Computed values

Task: estimate the PBEsol result for AlAuSeTe [I212121] (remark: without LO-TO splitting).
Answer: highest-frequency Γ mode without LO–TO splitting 330 cm^-1

Task: estimate the r²SCAN result for Zn2LaBaSi2 [P-3m1] ((0001) plane strained biaxially by +2%, remaining dimensions unchanged) (remark: without LO-TO splitting).
Answer: highest-frequency Γ mode without LO–TO splitting 273 cm^-1

Task: estimate the r²SCAN result for B11 TiAg [P4/nmm] (+1.2% shear strain between [100] and [001]) (remark: without LO-TO splitting).
Answer: highest-frequency Γ mode without LO–TO splitting 302 cm^-1

Q: What does r²SCAN give for CuIrHf [Cmcm] (-1.6% isotropic strain within the (010) plane) (remark: without LO-TO splitting)?
A: The highest-frequency Γ mode without LO–TO splitting is 250 cm^-1.

Q: What does LDA give for ordered In0.5Al0.5As0.25Sb0.75 [P-4m2] (remark: without LO-TO splitting)?
A: The highest-frequency Γ mode without LO–TO splitting is 328 cm^-1.

Task: estimate the SevenNet-l3i5 (machine-learned potential) result for Fe2Si [P-3m1] (+1% isotropic strain within the (0001) plane) (remark: without LO-TO splitting).
Answer: highest-frequency Γ mode without LO–TO splitting 341 cm^-1

Task: estimate the LDA result for CaAuLi [Imm2] (at 6 GPa) (remark: without LO-TO splitting).
Answer: highest-frequency Γ mode without LO–TO splitting 450 cm^-1

Q: What does PET-OMAD-S (machine-learned potential) give for GeSi6C [P3m1] (remark: without LO-TO splitting)?
A: The highest-frequency Γ mode without LO–TO splitting is 714 cm^-1.

Q: What does PET-OMAD-S (machine-learned potential) give for ZnPbSn2P3Sb [P1] (-0.5% biaxial strain in the (100) plane) (remark: without LO-TO splitting)?
A: The highest-frequency Γ mode without LO–TO splitting is 327 cm^-1.

Task: estimate the rVV10 result for HF [Cmc21] (at 1 GPa) (remark: without LO-TO splitting).
Answer: highest-frequency Γ mode without LO–TO splitting 3058 cm^-1

Task: estimate the r²SCAN result for Ti2N [P-3m1] (using the Hf2N cell parameters) (remark: without LO-TO splitting).
Answer: highest-frequency Γ mode without LO–TO splitting 449 cm^-1

Task: estimate the PET-OMat-S (machine-learned potential) result for Co2Si [P63/mmc] (remark: without LO-TO splitting).
Answer: highest-frequency Γ mode without LO–TO splitting 409 cm^-1

Q: What does MACE-MPA-0 (machine-learned potential) give for NbCaNO2 [P4mm] (remark: without LO-TO splitting)?
A: The highest-frequency Γ mode without LO–TO splitting is 788 cm^-1.

Task: estimate the PET-OMAD-S (machine-learned potential) result for AlAuHf [F-43m] (remark: without LO-TO splitting).
Answer: highest-frequency Γ mode without LO–TO splitting 262 cm^-1

Q: What does SevenNet-0 (machine-learned potential) give for IrRu2W [P4/mmm] (remark: without LO-TO splitting)?
A: The highest-frequency Γ mode without LO–TO splitting is 134 cm^-1.

Q: What does HSE06 give for AlRu3Ti2 [P4/mmm] (+1.2% isotropic strain within the (001) plane) (remark: without LO-TO splitting)?
A: The highest-frequency Γ mode without LO–TO splitting is 381 cm^-1.